Calculated properties

Calculations on an inhibitor layer of chlorotrimethylsilane (bound by SiMe3Cl → SiC3H9* + Cl*) on clean (111) surface of copper (surface cell area 1.48 nm²) with r2SCAN+rVV10 (remark: this method missed its lab check on layers' densities and losses; this layer may not form) yield a reaction energy per added molecule (from 0 to 0.7 per nm²) of -1.02 eV, a reaction energy per added molecule (from 0.7 to 1.3 per nm²) of -1.11 eV, a reaction energy per added molecule (from 1.3 to 2 per nm²) of -1.22 eV and a reaction energy per added molecule (from 2 to 2.7 per nm²) of 0.89 eV. Calculations on an ordered monolayer of the thiol C10H5F17S (R-SH → RS* + H*, R = 1H,1H,2H,2H-perfluorodecyl, H* on a surface anion) on bare monoclinic HfO2(001) with r2SCAN+rVV10 on rev-vdW-DF2 geometries (remark: not checked against measurements; a small difference, which magnifies errors) yield a reaction energy per added molecule (on going from 1.90 to 2.53 per nm², negative if favourable) of -2.3 eV and a reaction energy per added molecule (on going from 2.53 to 3.79 per nm², negative if favourable) of -2.5 eV.